1. orthorhombic O3Sr (space group Aea2): r²SCANh atomic volume 14.2 Å³ per atom
2. cubic MoPdZr2 (space group Fm-3m): r2SCAN atomic volume 18.3 Å³ per atom